Calculated properties

PBEsol on HSE06 geometries run on hafnon (HfSiO4), pair made of a Si antisite on the Hf site and Ti substituting for Hf, charge +1, spin 1/2, about C1 symmetry, nucleus: Ti with 7 O at 1.88 to 2.17 Å, part of the defect, 5.41 Å from the atom with the most spin (remark: transition-metal guests' couplings missed their lab check) finished: A_iso(⁴⁷Ti) = -0.02 MHz, A_dip(⁴⁷Ti) (A∥ = A_iso + 2A_dip) = -0.02 MHz